wurtzite gallium nitride (P63mc), defect pair of gallium-site boron and a native nitrogen interstitial (B_Ga–N_i), charge -1, atom: Ga with 5 N at 1.99 to 2.20 Å, 2.0 Å from the defect / r²SCAN / Bader charge of Ga (ground state): 1.65 e / change in the Bader charge of Ga (from the perfect crystal): 0.04 e
β-gallium oxide (C2/m), oxygen vacancy (V_O), charge 0, on the O site with 3 Ga at 1.84 to 1.94 Å, atom: Ga with 5 O at 1.90 to 2.03 Å, 2.1 Å from the defect / r²SCAN (remark: the vacancy's electrons may be shared out unevenly) / Bader charge of Ga (ground state): 1.89 e / change in the Bader charge of Ga (from the perfect crystal): -0.11 e